Calculated properties

Q: What does HSE06 give for a P substitutional on O (P(O)) in zinc oxide (spin state with total moment 1 μB for defect charge 0 and 0 μB for defect charge -1) (remark: such values missed their lab check)?
A: The emission bandwidth at 0 K for hole capture by a center of charge -1 is 0.36 eV.

Q: What does DD-r²SCAN give for a defect pair of a H interstitial and an O substitutional on N (H(i)–O(N)) in aluminum nitride (spin state with total moment 1 μB for defect charge +1 and 0 μB for defect charge 0) (remark: one charge is never the lowest (negative U); such values missed their lab check)?
A: The full width at half maximum of the emission band at 0 K for electron capture at charge +1 is 0.86 eV.

Q: What does r2SCAN give for B on C's site next to Mg on Si's site in 4H-SiC in P63mc (on the quasi-cubic site of C and the quasi-cubic site of Si, net spin 0 μB at charge -1 and 1 μB at charge -2, in a metastable form at charge -1) (remark: such values missed their lab check)?
A: The full width at half maximum of the emission band at 0 K for electron capture at charge -1 is 0.41 eV and the emission bandwidth at 0 K for hole capture by a center of charge -2 is 0.37 eV.

Task: estimate the HSE06 result for a Si substitutional on Al (Si(Al)) in alpha-alumina in No. 167 (μ_tot(q = 0) = 1 μB, μ_tot(q = -1) = 0 μB, q = 0 in a metastable atomic configuration) (remark: it has rearranged away from the named sites; one charge is never the lowest (negative U); such values missed their lab check).
Answer: emission bandwidth at 0 K for hole capture by a center of charge -1 0.86 eV